{"formula": "Ba2CuGe2O7", "sg": "No. 113", "xc": "r2SCAN+U", "shear modulus [GPa]": 35, "Young's modulus [GPa]": 93}
{"formula": "Hf2Zn", "sg": "No. 139", "xc": "r2SCAN", "formation energy [eV/atom]": -0.20}
{"formula": "(2 0 -1) C6F4O2 surface", "sg": "No. 14", "xc": "r2SCAN+rVV10", "surface energy [J/m2]": 0.13}
{"formula": "Sc4BiS2", "sg": "Cmcm", "xc": "r2SCAN", "shear modulus [GPa]": 45, "Young's modulus [GPa]": 115}
{"formula": "Fe3Mg2Mn", "sg": "No. 166", "xc": "r2SCAN", "bulk modulus [GPa]": 76}
{"formula": "Fe13Co3", "sg": "P4/mmm", "xc": "r2SCAN", "shear modulus [GPa]": 90, "Young's modulus [GPa]": 233}
{"formula": "Ag3SbTe3", "sg": "No. 62", "xc": "r2SCAN+rVV10", "formation energy [eV/atom]": -0.06}
{"formula": "(0 1 3) MoNiSi surface", "sg": "No. 62", "case": "no spin", "xc": "r2SCAN", "work function [eV]": 4.68}
{"formula": "(1 0 2) CuFe2GaTe4 surface", "sg": "No. 121", "xc": "r2SCAN+rVV10", "surface energy [J/m2]": 0.53}
{"formula": "LiO2Tl", "sg": "No. 141", "xc": "r2SCAN", "formation energy [eV/atom]": -1.24}
{"formula": "La2TiN3", "sg": "Immm", "case": "(103) surface", "xc": "r2SCAN", "surface energy [J/m2]": 0.57}
{"formula": "BaMn3O38Ti18", "sg": "No. 148", "xc": "r2SCAN+U", "formation energy [eV/atom]": -3.18}
{"formula": "Mn2Ga3", "sg": "I4/mmm", "xc": "r2SCAN", "formation energy [eV/atom]": -0.12}
{"formula": "(1 0 1) chalcopyrite InLiSe2 surface", "xc": "r2SCAN+rVV10", "surface energy [J/m2]": 0.58}
{"formula": "(0 0 1) In3NbRh4 surface", "sg": "No. 139", "xc": "r2SCAN", "surface energy [J/m2]": 1.58}
{"formula": "Ga7Ni2Y3", "sg": "No. 65", "xc": "r2SCAN", "volume [Å³/atom]": 18.2}